With HSE06 on r²SCAN geometries, we obtain for a Zn atom (bonded to 3 O; to 4 O without the defect; 2.00 Å from the defect) at an O vacancy (charge 0; the missing O was bonded to 4 Zn; nearest metals Zn at 1.7 Å, Zn at 1.8 Å, Zn at 2.0 Å, Zn at 2.1 Å and Zn at 2.8 Å) in a-In–Ga–Zn–O with cation ratio In:Ga:Zn = 1:1:4 (remark: such values missed their lab check; a learned potential made the glass) a C_Q(⁶⁷Zn) of 22.5 MHz. Calculations on a Zn atom (bonded to 4 O; 3.04 Å from the defect) at an O vacancy holding two H (charge +2; as one H on metal and a hydroxyl; the missing O was bonded to 3 In; nearest metals In at 2.0 Å, In at 2.1 Å, In at 2.3 Å, Zn at 3.1 Å and In at 3.2 Å) in a-InGaZnO4 with DFT-r2SCAN (remark: such values missed their lab check; a learned potential made the glass) yield a C_Q(⁶⁷Zn) of 27.7 MHz and a η_Q of 0.62. With LAK on r²SCAN geometries, we obtain for a Zn atom (bonded to 4 O; 2.63 Å from the defect) at an O vacancy (charge 0; the missing O was bonded to 2 In and 2 Zn; nearest metals In at 1.7 Å, Zn at 2.3 Å, In at 2.5 Å, Zn at 2.6 Å and Zn at 3.1 Å) in amorphous InZnO_x (In/Zn = 1/3) (remark: such values missed their lab check; a learned potential made the glass; it may ionize in a larger cell; includes a lasting rearrangement of the glass) a C_Q(⁶⁷Zn) of -25.9 MHz. With DFT-r2SCAN, we obtain for a Zn atom (bonded to 5 O at 1.98 to 2.18 Å) in a-In–Ga–Zn–O with cation ratio In:Ga:Zn = 2:2:1 (melt-quench model no. 8, without defects) (remark: such values missed their lab check; a learned potential made the glass) a C_Q(⁶⁷Zn) of -21.9 MHz and a η_Q of 0.89. Calculations on a Zn atom (bonded to 4 O at 1.91 to 2.09 Å) in a-In–Ga–Zn–O with cation ratio In:Ga:Zn = 1:1:2 (melt-quench model no. 4, without defects) with DFT-r2SCAN (remark: such values missed their lab check; a learned potential made the glass) yield a C_Q(⁶⁷Zn) of 26.3 MHz and a η_Q of 0.51. Calculations on a Zn atom (bonded to 4 O at 1.93 to 2.05 Å) in a-In–Ga–Zn–O with cation ratio In:Ga:Zn = 4:2:3 (melt-quench model no. 1, without defects) with LAK on r²SCAN geometries (remark: such values missed their lab check; a learned potential made the glass) yield a C_Q(⁶⁷Zn) of -17.7 MHz. Calculations on a Zn atom (bonded to 4 O; 3.77 Å from the defect) at an O vacancy holding one H (charge +1; as H on metal; the missing O was bonded to 2 In and 1 Ga; nearest metals In at 2.1 Å, In at 2.4 Å, Zn at 2.6 Å, Ga at 2.7 Å and Zn at 3.1 Å) in a-In–Ga–Zn–O with cation ratio In:Ga:Zn = 2:1:1 with DFT-r2SCAN (remark: such values missed their lab check; a learned potential made the glass) yield a C_Q(⁶⁷Zn) of -21.9 MHz and a η_Q of 0.78. Calculations on a Zn atom (bonded to 4 O; 2.61 Å from the defect) at an O vacancy holding one H (charge +1; as H on metal; the missing O was bonded to 2 In and 2 Zn; nearest metals Zn at 2.2 Å, In at 2.2 Å, Zn at 2.6 Å, Zn at 2.6 Å and In at 2.7 Å) in a-In–Ga–Zn–O with cation ratio In:Ga:Zn = 5:1:6 with HSE06 on r²SCAN geometries (remark: such values missed their lab check; a learned potential made the glass) yield a C_Q(⁶⁷Zn) of 17.0 MHz. Calculations on a Zn atom (bonded to 4 O; 3.27 Å from the defect) at an O vacancy holding one H (charge -1; as H on metal; the missing O was bonded to 1 In, 1 Ga and 1 Zn; nearest metals Ga at 1.8 Å, Zn at 2.0 Å, In at 2.5 Å, Zn at 3.0 Å and Zn at 3.3 Å) in a-In–Ga–Zn–O with cation ratio In:Ga:Zn = 2:1:2 with HSE06 on r²SCAN geometries (remark: such values missed their lab check; a learned potential made the glass; it may ionize in a larger cell; metals trap two of the electrons, and in HSE06 such forms are almost never as stable as charge +1; includes a lasting rearrangement of the glass) yield a C_Q(⁶⁷Zn) of 12.9 MHz. Calculations on a Zn atom (bonded to 4 O at 1.89 to 2.01 Å) in amorphous Ga-Zn oxide (Ga:Zn = 1:5) (defect-free, quenched sample 1) with r²SCAN with semicore states (remark: such values missed their lab check; a learned potential made the glass) yield a C_Q(⁶⁷Zn) of -15.2 MHz. With DFT-r2SCAN, we obtain for a Zn atom (bonded to 5 O; 3.74 Å from the defect) at an O vacancy holding two H (charge +2; as one H on metal and a hydroxyl; the missing O was bonded to 1 In, 1 Ga and 2 Zn; nearest metals Ga at 1.9 Å, Zn at 2.0 Å, Zn at 2.2 Å, In at 3.1 Å and Ga at 3.5 Å) in amorphous In-Ga-Zn oxide (In:Ga:Zn = 1:3:6) (remark: such values missed their lab check; a learned potential made the glass) a C_Q(⁶⁷Zn) of 19.0 MHz and a η_Q of 0.20. With LAK on r²SCAN geometries, we obtain for a Zn atom (bonded to 4 O; 3.99 Å from the defect) at an O vacancy (charge +2; the missing O was bonded to 1 Ga and 2 Zn; nearest metals Ga at 1.8 Å, Zn at 2.1 Å, Zn at 2.2 Å, Ga at 3.2 Å and Zn at 3.5 Å) in amorphous GaZnO_x (Ga/Zn = 1/1) (remark: such values missed their lab check; a learned potential made the glass) a C_Q(⁶⁷Zn) of 21.8 MHz. With DFT-r2SCAN, we obtain for a Zn atom (bonded to 4 O; 3.57 Å from the defect) at an O vacancy holding one H (charge -1; as H on metal; the missing O was bonded to 1 In and 2 Ga; nearest metals Ga at 1.5 Å, In at 1.6 Å, Ga at 2.3 Å, Ga at 3.3 Å and Zn at 3.6 Å) in a-In–Ga–Zn–O with cation ratio In:Ga:Zn = 1:4:1 (remark: such values missed their lab check; a learned potential made the glass; metals trap two of the electrons, and in HSE06 such forms are almost never as stable as charge +1) a C_Q(⁶⁷Zn) of 30.9 MHz and a η_Q of 0.39. With HSE06 on r²SCAN geometries, we obtain for a Zn atom (bonded to 3 O; 1.51 Å from the defect) at an O vacancy (charge 0; the missing O was bonded to 1 In, 1 Ga and 1 Zn; nearest metals Zn at 1.5 Å, Ga at 1.6 Å, In at 2.5 Å, Ga at 3.1 Å and Ga at 3.1 Å) in a-In–Ga–Zn–O with cation ratio In:Ga:Zn = 1:3:2 (remark: such values missed their lab check; a learned potential made the glass; the sign means little, as η is near 1) a C_Q(⁶⁷Zn) of -21.8 MHz. Calculations on a Zn atom (bonded to 4 O; 2.60 Å from the defect) at interstitial H (charge +1; as a hydroxyl; nearest metals In at 2.6 Å, Zn at 2.6 Å, In at 2.7 Å, In at 2.8 Å and Ga at 3.2 Å) in a-In–Ga–Zn–O with cation ratio In:Ga:Zn = 4:1:1 with HSE06 on r²SCAN geometries (remark: such values missed their lab check; a learned potential made the glass) yield a C_Q(⁶⁷Zn) of 25.8 MHz. With HSE06 on r²SCAN geometries, we obtain for a Zn atom (bonded to 4 O; 3.55 Å from the defect) at an O vacancy holding one H (charge -1; as H on metal; the missing O was bonded to 2 In and 1 Zn; nearest metals In at 1.9 Å, Zn at 2.1 Å, In at 2.2 Å, In at 3.2 Å and Zn at 3.6 Å) in amorphous InZnO_x (In/Zn = 1/1) (remark: such values missed their lab check; a learned potential made the glass; the structure isn't a minimum in HSE06; it may ionize in a larger cell; metals trap two of the electrons, and in HSE06 such forms are almost never as stable as charge +1) a C_Q(⁶⁷Zn) of -10.3 MHz. With HSE06 on r²SCAN geometries, we obtain for a Zn atom (bonded to 4 O; 2.67 Å from the defect) at interstitial H (charge -1; as H on metal; nearest metals Ga at 1.6 Å, Ga at 1.9 Å, Ga at 2.6 Å, Zn at 2.7 Å and Zn at 3.2 Å) in amorphous GaZnO_x (Ga/Zn = 2/1) (remark: such values missed their lab check; a learned potential made the glass; usually not the lowest form at this charge) a C_Q(⁶⁷Zn) of 15.7 MHz. With HSE06 on r²SCAN geometries, we obtain for a Zn atom (bonded to 4 O; 2.52 Å from the defect) (the lower in coupling of 2 such) at interstitial H (charge -1; as a hydroxyl; nearest metals Zn at 2.5 Å, Zn at 2.5 Å, In at 2.5 Å, Zn at 2.6 Å and Zn at 2.8 Å) in amorphous InZnO_x (In/Zn = 1/2) (remark: such values missed their lab check; a learned potential made the glass; metals trap two of the electrons, and in HSE06 such forms are almost never as stable as charge +1) a C_Q(⁶⁷Zn) of -31.4 MHz.